## GaN–amorphous Hf0.8Sr0.2O1.8 interface
dielectric-dependent PBE0 results
remark: a learned potential made the glass
calculated Eg of the dielectric: 6.338 eV

## GaN–amorphous Sc2O3 interface
dielectric-dependent PBE0 results
remark: a learned potential made the glass
calculated Eg of the dielectric: 5.777 eV

## In2AsP–amorphous HfO2 interface
dielectric-dependent PBE0 results
remark: a learned potential made the glass; this method failed its lab check
calculated Eg of the dielectric: 6.233 eV

## InGaP2–amorphous Al0.6P0.4O1.9 interface
dielectric-dependent PBE0 results
remark: a learned potential made the glass; this method failed its lab check
calculated Eg of the dielectric: 8.621 eV

## monolayer MoSe2–amorphous Al2O3 interface
dielectric-dependent PBE0 results
remark: a learned potential made the glass; this method failed its lab check
calculated Eg of the dielectric: 7.250 eV

## amorphous Be2La2O5 on GaN
dielectric-dependent PBE0 results
remark: a learned potential made the glass
calculated Eg of the dielectric: 5.898 eV

## InAs–amorphous Si0.8Ta0.2O2.1 interface
dielectric-dependent PBE0 results
remark: a learned potential made the glass; this method failed its lab check
calculated Eg of the dielectric: 8.244 eV

## GaN–amorphous Ge0.9Al0.1O1.95 interface
dielectric-dependent PBE0 results
remark: a learned potential made the glass
calculated Eg of the dielectric: 6.754 eV

## GaN–amorphous Mg0.5Sr0.5O0.61N0.26 interface
dielectric-dependent PBE0 results
remark: a learned potential made the glass
calculated Eg of the dielectric: 2.494 eV

## monolayer MoS2–amorphous Ta2O5 interface
dielectric-dependent PBE0 results
remark: a learned potential made the glass; this method failed its lab check
calculated Eg of the dielectric: 5.679 eV

## amorphous Al0.7Sc0.3O1.29N0.14 on Ga2AsP
dielectric-dependent PBE0 results
remark: a learned potential made the glass; this method failed its lab check
calculated Eg of the dielectric: 5.969 eV

## SiGe–amorphous GeO2 interface
dielectric-dependent PBE0 results
remark: a learned potential made the glass; this method failed its lab check
calculated Eg of the dielectric: 6.645 eV

## amorphous Sc0.6Y0.4O0.91N0.39 on GaN
dielectric-dependent PBE0 results
remark: a learned potential made the glass
calculated Eg of the dielectric: 4.013 eV

## amorphous Al0.7Ti0.3O1.2N0.3 on GaN
dielectric-dependent PBE0 results
remark: a learned potential made the glass
calculated Eg of the dielectric: 4.899 eV

## amorphous Y0.7La0.3O0.91N0.39 on GaN
dielectric-dependent PBE0 results
remark: a learned potential made the glass
calculated Eg of the dielectric: 3.363 eV

## amorphous Sc2O3 on InAs
dielectric-dependent PBE0 results
remark: a learned potential made the glass; this method failed its lab check
calculated Eg of the dielectric: 5.777 eV

## amorphous Zr0.8Zn0.2O1.8 on GaN
dielectric-dependent PBE0 results
remark: a learned potential made the glass
calculated Eg of the dielectric: 5.420 eV

## amorphous Be0.5Zr0.5O1.09N0.27 on monolayer WS2
dielectric-dependent PBE0 results
remark: a learned potential made the glass; this method failed its lab check
calculated Eg of the dielectric: 4.616 eV

## GaN–amorphous Ga0.8Mg0.2O1.4 interface
dielectric-dependent PBE0 results
remark: a learned potential made the glass
calculated Eg of the dielectric: 4.902 eV

## GaSb–amorphous Si0.8Ga0.2O1.63N0.18 interface
dielectric-dependent PBE0 results
remark: a learned potential made the glass; this method failed its lab check
calculated Eg of the dielectric: 7.740 eV

## InP–amorphous CaO interface
dielectric-dependent PBE0 results
remark: a learned potential made the glass; this method failed its lab check
calculated Eg of the dielectric: 4.768 eV

## Ge–amorphous Ga2Si2O7 interface
dielectric-dependent PBE0 results
remark: a learned potential made the glass; this method failed its lab check
calculated Eg of the dielectric: 6.837 eV

## amorphous Nb1O1.52N0.65 on 4H-SiC
dielectric-dependent PBE0 results
remark: a learned potential made the glass
calculated Eg of the dielectric: 3.604 eV

## Ge–amorphous B0.8Sc0.2O1.5 interface
dielectric-dependent PBE0 results
remark: a learned potential made the glass; this method failed its lab check
calculated Eg of the dielectric: 8.784 eV

## GaN–amorphous Zr0.6Nd0.4O1.8 interface
dielectric-dependent PBE0 results
remark: a learned potential made the glass; 4f levels left out
calculated Eg of the dielectric: 5.574 eV

## 4H-SiC–amorphous P0.7Ga0.3O1.89N0.21 interface
dielectric-dependent PBE0 results
remark: a learned potential made the glass
calculated Eg of the dielectric: 7.931 eV

## GaN–amorphous Si0.9Ho0.1O1.95 interface
dielectric-dependent PBE0 results
remark: a learned potential made the glass; 4f levels left out
calculated Eg of the dielectric: 8.700 eV

## GaN–amorphous La0.7Mg0.3O1.35 interface
dielectric-dependent PBE0 results
remark: a learned potential made the glass
calculated Eg of the dielectric: 5.188 eV

## GaN–amorphous Zr0.2Si0.8O2 interface
dielectric-dependent PBE0 results
remark: a learned potential made the glass
calculated Eg of the dielectric: 8.981 eV

## monolayer MoS2–amorphous La0.5Ti0.5O1.07N0.46 interface
dielectric-dependent PBE0 results
remark: a learned potential made the glass; this method failed its lab check
calculated Eg of the dielectric: 3.818 eV

## GaN–amorphous SmTaO4 interface
dielectric-dependent PBE0 results
remark: a learned potential made the glass; 4f levels left out
calculated Eg of the dielectric: 5.753 eV

## InSb–amorphous HfO2 interface
dielectric-dependent PBE0 results
remark: a learned potential made the glass; this method failed its lab check
calculated Eg of the dielectric: 6.233 eV